Calculated properties

Compound  Space group  Case  Method  Remark  Result
GaPSSe₃  P1  with the lattice vectors of GaAsSSe₃  PET-OMat-S+D3(BJ) (machine-learned potential)  without LO-TO splitting  highest-frequency Γ mode without LO–TO splitting 484 cm^-1
TiPt₂S₂Se₄  P3m1  -  vdW-DF-cx  -  atomic volume 20 Å³ per atom
PbTe  P6₃/mmc  -  DFT (r2SCAN)  doubtful: differences from other cells or methods may come from unequal k-meshes, smearings or other settings  softest optical mode frequency at q = 0 (negative if unstable) -27.67 cm^-1
GeSiC  Imm2  -  optB88-vdW  -  atomic volume 15 Å³ per atom
ordered CsTa₀.₅Nb₀.₅O₃  Imm2  -  HISS  -  calculated lowest direct band-gap energy E_dir 6.361 eV
Y₂PtPdP₂  P6̄m2  -  DFT-PBEsol  -  atomic volume 18 Å³ per atom
AgCNS  Pnnm  +1.5% isotropic strain within the (001) plane  hybrid DFT (HSE06)  -  softest optical mode frequency at q = 0 (negative if unstable) 17.69 cm^-1
Sc₆Sn₂SiTe₃  C2/m  -  DFT-PBEsol  doubtful: it relaxed to a cell whose proportions differ from the given one's by over 8%  bulk modulus K 68 GPa